Calculated properties

reaction Ru(C2H5)Cp(CO)2(g) + 2 CH3CH(CH3)OH(g) → Ru(s) + 2 CH3C(CH2)OH(g) + 7/2 C2H4(g) + 2 CO(g) | RPBE//rev-vdW-DF2 (remark: this method missed its lab check, putting depositions too far uphill) | electronic reaction energy 4.08 eV | reaction free energy with each gas at 1 bar (200 °C) 0.27 eV | reaction free energy with each gas at 1 bar (300 °C) -0.44 eV | reaction free energy with each gas at 1 bar (400 °C) -1.14 eV
the reaction MoOCl4(g) + 2 SiH4(g) → Mo(s) + 2 SiCl2(g) + 4 H2(g) + 1/2 O2(g) | r²SCAN+rVV10//rev-vdW-DF2 (remark: this method missed its lab check, putting depositions too far uphill) | electronic reaction energy 3.34 eV | reaction free energy with each gas at 1 bar (200 °C) 0.91 eV | reaction free energy with each gas at 1 bar (300 °C) 0.44 eV | reaction free energy with each gas at 1 bar (400 °C) -0.02 eV
reaction Rh(C2H4)2(acac)(g) + 2 (CH3)3CNH2(g) → Rh(s) + 2 CH2CNH(g) + 2 CH2CO(g) + 9/2 C2H6(g), acac: acetylacetonate | optB88-vdW//rev-vdW-DF2 (remark: this method missed its lab check, putting depositions too far uphill) | electronic reaction energy 4.19 eV | reaction free energy with each gas at 1 bar (200 °C) -0.71 eV | reaction free energy with each gas at 1 bar (300 °C) -1.61 eV | reaction free energy with each gas at 1 bar (400 °C) -2.50 eV